Formula & Case & Method & Remark & Quadrupole coupling C_Q of ¹⁷O [MHz] \\
\hline
amorphous InGaZnO$_{4}$ quenched at 3 K/ps & O atom (bonded to 1 In and 2 Ga; 2.94 Å from the defect) at an O vacancy (charge 0; the missing O was bonded to 1 In, 1 Ga and 2 Zn; nearest metals Ga at 1.7 Å, Zn at 1.7 Å, In at 2.6 Å, Zn at 2.8 Å and Ga at 3.7 Å) & HSE06 on r²SCAN geometries & such values missed their lab check; a learned potential made the glass & 5.80 \\